First-principles data

Within r²SCAN+rVV10, Y4BiTe4 (P-3m1) is found to have an E$_{f}$ of -1.50 eV per atom.